Calculated properties

Formula & Symmetry & Case & Method & Result \\
\hline
tetragonal Pb$_{2}$CdS$_{2}$Se & I4/mmm, tetragonal & Ga-for-Pb substitution, substitution level 1/10 & BEEF-vdW & density of states within about 0.4 eV of the Fermi energy 0.155 states/eV per atom \\
orthorhombic V$_{3}$Cr$_{5}$ & Cmmm, orthorhombic & Mn-for-vanadium substitution (site 1 of 2), substitution level 1/12 & DFT-r2SCAN & substitutional energy 0.3 eV \\
K2ThAu2Te4 & C2/m & - & DFT-HSE06 & calculated minimum vertical band gap 1.410 eV \\
tetragonal ordered Hf$_{4.5}$Ti$_{0.5}$In & P4/mmm, tetragonal & neutral Ti-on-In antisite, 24-atom simulation cell, with respect to the elemental phases & DFT-PBEsol & formation energy 1.2 eV \\